DFT results

- YRu2B2 (Fddd): r2SCAN ε″ (interband, 3 eV) 15, ε″ (interband, 5 eV) 9.7
- tetragonal Zr3InN (No. 127): r2SCAN ε″ (interband, 0.5 eV) 53, ε″ (interband, 0.75 eV) 32, ε″ (interband, 1 eV) 28, ε″ (interband, 1.25 eV) 24, ε″ (interband, 1.5 eV) 22, ε″ (interband, 2 eV) 22